DFT results

Cs$_2$Te$_5$ in C2/m by DFT-PBEsol → VRH shear modulus G 8.83 GPa, isotropic Young's modulus in the Voigt–Reuss–Hill (VRH) scheme 22.75 GPa, VRH Poisson's ratio 0.288, isotropic aggregate V$_P$ 2.360 km s⁻¹, v$_t$ (polycrystal) 1.288 km s⁻¹